Calculated properties

With HSE, we obtain for a Ge dangling bond (backed by three O) with added H near the interface of nitrided GeO2 on Ge(001) (5.1 Å into the amorphous GeO2 from interface 1) (remark: one site in one model; a lower structure may be missing; not checked against measurements) a binding energy (positive if bound) relative to interstitial H 5.1 Å into the amorphous GeO2 (Fermi level at the CBM of Ge) of 1.02 eV.